Calculated properties

F-43m GaP(110) on P4mm PbTiO3(100) was studied in r2SCAN+rVV10 with HSE06 band edges, where its valence band offset ΔEv (positive if lower in PbTiO3) equals 1.12 eV and its conduction band offset ΔEc (positive if lower in PbTiO3) equals 0.48 eV.
Within dielectric-dependent PBE0, amorphous Tb0.8B0.2O1.5 on 4H-SiC (remark: a learned potential made the glass; 4f levels left out) is found to have a computed Eg (insulator) of 5.891 eV.
Within r2SCAN+rVV10, Sr2ZnN2(001) on hexagonal MoS2(0001) is found to have a work per unit area to separate the interface into two free surfaces of 0.73 J/m2, a minimum distance across the interface d_min of 3.18 Å and an interface dipole potential of -2.91 eV.
Within r²SCAN, substitutional Bi on the Si site at the TiSi(101)/Si(001) interface (1.69×10¹⁴ per cm²) (remark: a nearly equal site gives another shift; an idealized interface; this method failed its lab check) is found to have a substitutional impurity energy on the silicon site in the bulk region of TiSi, referenced to the principal interface site of 2.11 eV.
I-42d CdSiAs2(110) on I4mm Pb2ZrTiO6(100) [perovskite (110)] was studied in r2SCAN+rVV10, where its minimum distance across the interface d_min equals 1.63 Å.
Within r2SCAN+rVV10, LaTe(100) on hexagonal CdSe(11-20) (remark: this method failed a lab check: work of separation) is found to have a work per unit area to separate the interface into two free surfaces of 0.90 J/m2.
Ag2GeS3(100) on monoclinic ZrO2(11-1) was studied in r2SCAN+rVV10, where its work per unit area to separate the interface into two free surfaces equals 0.42 J/m2, its minimum distance across the interface d_min equals 2.37 Å and its interface dipole potential equals 0.25 eV.
Within r2SCAN+rVV10 with HSE06 band edges, the Ag(001)/rock salt-type NaF(110) interface is found to have an electron Schottky barrier of 3.69 eV.